At the r2SCAN meta-GGA level, Hf2ZrNiPd3As4 (space group Pm, no. 6) shows a palladium 4d occupation number per atom of 9.2, a centroid of the occupied Pd 4d PDOS (EF = 0) of -3.88 eV, an arsenic 4s occupation number per atom of 1.5, a centroid of the occupied As 4s PDOS (EF = 0) of -12.12 eV, an arsenic 4p occupation number per atom of 3.7 and a centroid of the occupied As 4p PDOS (EF = 0) of -4.25 eV.

At the r2SCAN meta-GGA level, Ag2Zn (space group C2/c, no. 15) shows a silver 4d occupation number per atom of 9.9, a centroid of the occupied Ag 4d PDOS (EF = 0) of -5.12 eV, a zinc 3d occupation number per atom of 10 and a centroid of the occupied Zn 3d PDOS (EF = 0) of -7.71 eV.

At the r2SCAN+U level, FrGaCr2O8 (space group P-3, no. 147) shows an oxygen 2p occupation number per atom of 4.7 and an O 2p-band center vs. VBM (occupied states) of -2.02 eV.

At the r2SCAN+U level, Bi4CoFe3O12 (space group P1, no. 1) shows a bismuth 6s occupation number per atom of 1.7, a Bi 6s-band center vs. VBM (occupied states) of -8.38 eV, a bismuth 6p occupation number per atom of 1.4, a Bi 6p-band center vs. VBM (occupied states) of -3.47 eV, a cobalt 3d occupation number per atom of 6.9 and a Co 3d-band center vs. VBM (occupied states) of -4.16 eV.

At the r2SCAN meta-GGA level, ScIrPdGa (space group I-4m2, no. 119) shows a gallium 4s occupation number per atom of 1.2, a centroid of the occupied Ga 4s PDOS (EF = 0) of -7.28 eV, a gallium 4p occupation number per atom of 2.4 and a centroid of the occupied Ga 4p PDOS (EF = 0) of -3.79 eV.

According to r2SCAN+rVV10, Ba6BiP2Br3 (space group C2/m) has a phosphorus 3p occupation number per atom of 5.0, a P 3p-band center vs. VBM (occupied states) of -1.03 eV, a bromine 4p occupation number per atom of 5.8 and a Br 4p-band center vs. VBM (occupied states) of -4.74 eV.

At the r2SCAN meta-GGA level, La4RuPt2 (space group Pbam, no. 55) shows a platinum 5d occupation number per atom of 9.0 and a centroid of the occupied Pt 5d PDOS (EF = 0) of -3.34 eV.

According to r2SCAN+U, Fe3Te3O9(TeO3) (space group P2_1/c, no. 14) has an iron 3d occupation number per atom of 5.8, a Fe 3d-band center vs. VBM (occupied states) of -5.63 eV, a tellurium 5s occupation number per atom of 1.4, a Te 5s-band center vs. VBM (occupied states) of -9.29 eV, a tellurium 5p occupation number per atom of 1.9 and a Te 5p-band center vs. VBM (occupied states) of -5.54 eV.

According to r2SCAN meta-GGA, Ca5Pd4Zn (space group P4/mmm, no. 123) has a palladium 4d occupation number per atom of 9.7, a centroid of the occupied Pd 4d PDOS (EF = 0) of -2.70 eV, a zinc 3d occupation number per atom of 10 and a centroid of the occupied Zn 3d PDOS (EF = 0) of -7.36 eV.

At the r2SCAN meta-GGA level, CrMnFe14 (space group Cmmm, no. 65) shows a chromium 3d occupation number per atom of 5.0, a centroid of the occupied Cr 3d PDOS (EF = 0) of -3.21 eV, a manganese 3d occupation number per atom of 5.8, a centroid of the occupied Mn 3d PDOS (EF = 0) of -1.99 eV, an iron 3d occupation number per atom of 6.8 and a centroid of the occupied Fe 3d PDOS (EF = 0) of -2.41 eV.

According to r2SCAN+U, CsNaPuF6 (space group P-31c, no. 163) has a fluorine 2p occupation number per atom of 5.6 and a F 2p-band center vs. VBM (occupied states) of -2.94 eV.

According to r2SCAN meta-GGA, AcAlH6 (space group R-3m, no. 166) has an actinium 6d occupation number per atom of 1.8, an Ac 6d-band center vs. VBM (occupied states) of -2.60 eV, an actinium 5f occupation number per atom of 0.5, an Ac 5f-band center vs. VBM (occupied states) of -1.69 eV, an aluminum 3p occupation number per atom of 1.8 and an Al 3p-band center vs. VBM (occupied states) of -2.99 eV.

According to r2SCAN meta-GGA, Sm2Co3Ge5 (space group Ibam) has a samarium 5d occupation number per atom of 2.4, a centroid of the occupied Sm 5d PDOS (EF = 0) of -2.90 eV, a cobalt 3d occupation number per atom of 8.0, a centroid of the occupied Co 3d PDOS (EF = 0) of -1.65 eV, a germanium 4s occupation number per atom of 1.4 and a centroid of the occupied Ge 4s PDOS (EF = 0) of -8.92 eV.

At the r2SCAN+rVV10 level, BaTaSe3 (space group P2_1/c, no. 14) shows a barium 5p occupation number per atom of 6.0, a Ba 5p-band center vs. VBM (occupied states) of -13.48 eV, a tantalum 5d occupation number per atom of 3.8, a selenium 4p occupation number per atom of 4.8 and a Se 4p-band center vs. VBM (occupied states) of -3.01 eV.

According to r2SCAN+U, CuTeF6 (space group Cc, no. 9) has a fluorine 2p occupation number per atom of 5.6 and a F 2p-band center vs. VBM (occupied states) of -3.45 eV.

According to r2SCAN meta-GGA, YMg2S3 (space group P-3m1) has an yttrium 4d occupation number per atom of 2.2, a sulfur 3p occupation number per atom of 5.2 and a centroid of the occupied S 3p PDOS (EF = 0) of -5.31 eV.